Computed values

formula & symmetry & functional & m* (hole polaron) [m0] \\
\hline
Cu3TaSe2S2 & Cmm2 & r2SCAN meta-GGA & 0.88 \\
Al2SbAs & I-42d & r²SCAN+rVV10 and r²SCAN & 0.50 \\
chalcopyrite-type ZnSiP2 & - & r2SCAN meta-GGA & 0.45 \\
K3BiAs6Se12 & P-3 & r²SCAN+rVV10 and r²SCAN & 1.9 \\
BaLa2S4 & Pnma & r²SCAN+rVV10 and r²SCAN & 3.6 \\
CuAuAl2Te4 & I-4 & r²SCAN+rVV10 and r²SCAN & 0.53 \\
AgIn3Se5 & P1 & r²SCAN+rVV10 and r²SCAN & 0.58 \\
Cs2Ba3Cu2Sb2S10 & C2/m & r²SCAN+rVV10 and r²SCAN & 9.7 \\
AgGaTeS & Cc & r²SCAN+rVV10 and r²SCAN & 0.36 \\
YBi3V4O16 & C222 & r2SCAN meta-GGA & 5.3 \\
chalcopyrite CuGaS2 & - & r2SCAN meta-GGA & 0.86 \\
Ca3SiO & Imma & r2SCAN meta-GGA & 0.16 \\
SnGe2Si & I-42d & r2SCAN meta-GGA & 0.24 \\
Zn2Sn2Sb3P & C2 & r²SCAN+rVV10 and r²SCAN & 0.16 \\
Zr2Pt2AlSb & I-42d & r2SCAN meta-GGA & 2.4 \\
wurtzite AlN & P63mc & r2SCAN meta-GGA & 1.9 \\
chalcopyrite InAlAs2 & - & r²SCAN+rVV10 and r²SCAN & 0.51 \\
CaTm2S4 & Pnma & r2SCAN meta-GGA & 1.3 \\
Cd2SnGeP4 & I-4 & r2SCAN meta-GGA & 0.35 \\
Ba3Al3P5 & R-3c & r²SCAN+rVV10 and r²SCAN & 1.8 \\
TmOI & P4/nmm & r²SCAN+rVV10 and r²SCAN & 1.8 \\
Cu2Al2Se3S & C2 & r2SCAN meta-GGA & 0.89 \\
K2S2 & P-62m & r²SCAN+rVV10 and r²SCAN & 7.2 \\
SrZn2WN4 & I-42m & r2SCAN meta-GGA & 1.6 \\